AlMe2Cl adsorbed on fluorinated monoclinic HfO2(-111), with 18.3 F per nm² (adsorbed as the whole molecule, 0.76 per square nanometre) was studied in r²SCAN+rVV10 (remark: the surface is metastable, as it has a lower form; a bond of the surface opens), where its length of the shortest adsorbate-to-surface Cl-Hf bond equals 2.66 angstrom, its length of the shortest adsorbate-to-surface Al-F bond equals 1.85 angstrom and its largest change in Al-Cl bond length on adsorption equals 0.198 angstrom.